compound; system; functional; d(Sb–Sb) at the TS (bond formed) [Å]; R(Si-O) in the transition-state geometry, new bond [Å]; R(Sb-Si) in the transition-state geometry, bond broken [Å]; R(Sb-O) in the transition-state geometry, bond broken [Å]; lower bound on the imaginary frequency of the transition state [cm-1]
hydroxylated α-cristobalite SiO2(101) with 4.9 single silanols per nm²; "reaction O-Sb(OEt)2* + Sb(SiMe3)3 → O-Sb(OEt)(Sb(SiMe3)2)* + SiMe3(OEt) (ligand swap with a co-reactant; following O-H* + Sb(OEt)3 → O-Sb(OEt)2* + EtOH; the grafted Sb is bonded to one O of the surface), A = 1.63 nm² per surface cell"; r2SCAN+rVV10; 3.07; 1.88; 3.13; 2.12; 73